* rock-salt BaTe, (110) facet, 12.5 Å film: r²SCAN+rVV10 (remark: doubtful: it includes the strain energy of another functional's geometry) specific surface energy 0.7 J/m²
* TaNbN₂ (P-6m2): LDA (remark: doubtful: it includes the strain energy of another functional's geometry) ΔHf -1.8 eV/atom